Calculated properties

Ta2VMn [P4/mmm, #123] by r2SCAN meta-GGA → wavelength (dip in reflectance) 620 nm, reflectance (dip in reflectance) 52 %
PdAsTe [P2_13, #198] by r2SCAN meta-GGA → wavelength (dip in reflectance) 540 nm, reflectance (dip in reflectance) 49 %
Ca4In3Al [P4/mmm] by r2SCAN meta-GGA → wavelength (dip in reflectance) 520 nm, reflectance (dip in reflectance) 50 %
Hf3Co2Rh [P4/mmm] by r2SCAN meta-GGA → wavelength (dip in reflectance) 600 nm, reflectance (dip in reflectance) 41 %
Sc4InSbN2 [P-6m2, #187] by r2SCAN meta-GGA → wavelength (dip in reflectance) 400 nm, reflectance (dip in reflectance) 37 %
MgZr4Rh5 [P4/mmm] by r2SCAN meta-GGA → wavelength (dip in reflectance) 480 nm, reflectance (dip in reflectance) 37 %
Sc3RhPd2 [P4/mmm] by r2SCAN meta-GGA → wavelength (dip in reflectance) 420 nm, reflectance (dip in reflectance) 23 %
Ti3Co2Pd [P4/mmm, #123] by r2SCAN meta-GGA → wavelength (dip in reflectance) 550 nm, reflectance (dip in reflectance) 44 %
Sr2CaPd4Bi3 [P-4m2, #115] by r2SCAN+rVV10 → wavelength (dip in reflectance) 520 nm, reflectance (dip in reflectance) 38 %
Hf2Ir5Ga [Pbam, #55] by r2SCAN meta-GGA → wavelength (dip in reflectance) 650 nm, reflectance (dip in reflectance) 48 %
Ta2NbS6 [C2/m, #12] by r2SCAN+rVV10 → wavelength (dip in reflectance) 400 nm, reflectance (dip in reflectance) 17 %
Sr2MgCu2 [P4/mbm, #127] by r2SCAN meta-GGA → wavelength (dip in reflectance) 410 nm, reflectance (dip in reflectance) 48 %
CaY4Se5 [R-3m, #166] by r2SCAN meta-GGA → wavelength (dip in reflectance) 420 nm, reflectance (dip in reflectance) 6 %
NbAg2Zn3 [P4/mmm, #123] by r2SCAN meta-GGA → wavelength (dip in reflectance) 470 nm, reflectance (dip in reflectance) 47 %
TaNbVRh [P4mm, #99] by r2SCAN meta-GGA → wavelength (dip in reflectance) 420 nm, reflectance (dip in reflectance) 51 %
Sr2Mg3Al [R-3m, #166] by r2SCAN meta-GGA → wavelength (dip in reflectance) 390 nm, reflectance (dip in reflectance) 49 %
V2WCr [F-43m, #216] by r2SCAN meta-GGA → wavelength (dip in reflectance) 430 nm, reflectance (dip in reflectance) 54 %
V3Se4 [C2/m, #12] by r2SCAN meta-GGA → wavelength (dip in reflectance) 650 nm, reflectance (dip in reflectance) 32 %
Ti4PTe5 [C2/m] by r2SCAN meta-GGA → wavelength (dip in reflectance) 530 nm, reflectance (dip in reflectance) 36 %
Sr12Ag6In [Im-3, #204] by r2SCAN meta-GGA → wavelength (dip in reflectance) 700 nm, reflectance (dip in reflectance) 55 %
Ba3Ag2In4 [C2/m] by r2SCAN meta-GGA → wavelength (dip in reflectance) 480 nm, reflectance (dip in reflectance) 48 %
MgPd4Zn2Sn [P4/mmm, #123] by r2SCAN meta-GGA → wavelength (dip in reflectance) 460 nm, reflectance (dip in reflectance) 36 %
ScNiRu2B [P4/mmm, #123] by r2SCAN meta-GGA → wavelength (dip in reflectance) 420 nm, reflectance (dip in reflectance) 50 %
CsYAuTe3 [Cmcm, #63] by r2SCAN+rVV10 → wavelength (dip in reflectance) 690 nm, reflectance (dip in reflectance) 14 %